Calculated properties

We ran r²SCAN on Si: the Si(001) surface with 1 B, 2 Cl and 1 H added, structure 7debd7 and found that its energy from the start is -0.15 eV.